DFT results

We ran r2SCAN+U on rhombohedral La$_{3}$CeO$_{6}$ (#148) and found that its elastic stiffness constant C$_{15}$ is 2.7 GPa. When YHAt2 (P63/mmc) is calculated with r2SCAN+rVV10 shifted to the HSE06 gap, the refractive index perpendicular to the c axis at 589 nm is 2.65 and the n$_{c}$(589 nm) is 2.63. We ran r²SCAN on monoclinic Re$_{4}$Si$_{7}$ (#8) and found that its effective electron mass at 27° to the ab-plane normal is 0.26 m_0, its electron effective mass along [010] is 0.57 m_0 and its conduction-band effective mass at 7° from [10$\bar{1}$] is 1.1 m_0. We ran r2SCAN+rVV10 on C13H8BrClFNO (P-1) and found that its V/N is 11 Å3/atom. We ran r²SCAN on orthorhombic HfPd$_{4}$Pt$_{3}$ (#71) and found that its elastic stiffness constant C$_{11}$ is 284 GPa, its elastic stiffness constant C$_{12}$ is 170 GPa, its elastic stiffness constant C$_{13}$ is 178 GPa, its elastic stiffness constant C$_{22}$ is 282 GPa, its elastic stiffness constant C$_{23}$ is 175 GPa and its elastic stiffness constant C$_{33}$ is 275 GPa. We ran r2SCAN+rVV10 on monoclinic Pb$_{2}$ScInBr$_{8}$ (#10) and found that its mean Bader charge on lead atoms is 1.22 e, its mean Bader charge on scandium atoms is 1.92 e, its mean Bader charge on indium atoms is 0.77 e and its mean Bader charge on bromine atoms is -0.64 e. We ran r²SCAN on orthorhombic NbCr$_{2}$Si$_{6}$ (#21) and found that its mean Bader charge on niobium atoms is 0.76 e, its mean Bader charge on chromium atoms is 0.52 e and its mean Bader charge on silicon atoms is -0.30 e. When tetragonal RbSrF$_{3}$ (#127) is calculated with r²SCAN, the magnitude of e²qQ/h at the Sr site is 1.38 MHz and the highest Sr NQR frequency is 0.230 MHz.